First-principles data

formula  space group  functional  remark  result
Sr$_3$Sc$_2$O$_5$Cl$_2$  #107  HSE06  -  theoretical least direct gap 4.93 eV; density 3.71 g/cm³; energy above competing phases 118 meV/atom
Sr$_2$NiIrO$_6$  #148  r2SCAN+U  -  theoretical least direct gap 0.85 eV
(ClO$_2$)BF$_4$  #9  HSE06  -  theoretical least direct gap 4.06 eV
RbHgCl$_3$  #167  HSE06  -  theoretical least direct gap 4.38 eV
Li$_3$NbO$_4$ (lithium orthoniobate)  #164  HSE06  -  theoretical least direct gap 6.72 eV
Be$_9$B$_2$C$_4$  #160  r2SCAN+rVV10  -  theoretical least direct gap 2.61 eV
Tb(OH)$_3$ (terbium hydroxide)  #10  HSE06  4f levels left out  theoretical least direct gap 4.66 eV
Os2TiSn  Fm-3m  HSE06  -  theoretical least direct gap 1.34 eV
Cd$_2$GeSiAs$_4$  #82  HSE06  -  theoretical least direct gap 1.01 eV
Tl$_2$PS$_3$  #2  HSE06  -  theoretical least direct gap 2.86 eV
MgAl$_2$P$_2$  #194  HSE06  -  theoretical least direct gap 2.19 eV
BeClF  Cmc21  HSE06  -  theoretical least direct gap 8.54 eV
LiZnPS$_4$ (lithium zinc thiophosphate)  #82  HSE06  -  theoretical least direct gap 4.30 eV
NaOH (sodium hydroxide)  #15  PBE  -  theoretical least direct gap 2.61 eV
Cs$_3$Sc$_2$Cl$_9$  #160  HSE06  -  theoretical least direct gap 5.30 eV
RbBe$_3$H$_7$  #156  r2SCAN+rVV10  -  theoretical least direct gap 4.02 eV